Computed values

We ran r2SCAN on La3Si2O8F (C2/c) and found that its energy above hull (E_hull) is 0.0 meV atom⁻¹, its cohesive energy Ec is 6.83 eV atom⁻¹ and its mass per unit volume is 5.19 g/cm^3.
When Cs1 K2 Sb1 (Fm-3m) is calculated with r²SCAN+rVV10 shifted to the HSE06 gap, the direct absorption coefficient at 589 nm is 12 per μm and the ideal solar cell efficiency η (thickness L = 0.5 μm, direct absorption) is 26.6 %.
We ran r²SCAN+U+rVV10 shifted to the HSE06 gap on CrPaCl6 (C2/m) and found that its static refractive index n(0) is 1.81, its electronic contribution to the dielectric constant is 3.29, its refractive index n (λ = 589 nm) is 1.85, its long-wavelength birefringence is 0.116, its optical birefringence at 589 nm is 0.140 and its Abbe number is 29.
When C2H6N2S (P-1) is calculated with r²SCAN+rVV10, the bulk-to-shear modulus ratio is 2.20, the compressional wave velocity is 3.73 km/s, the vt is 1.98 km/s, the average sound speed v_avg is 2.22 km/s, the Debye temperature TD is 311 K and the minimal lattice thermal conductivity (k_min) is 0.95 W/(m K).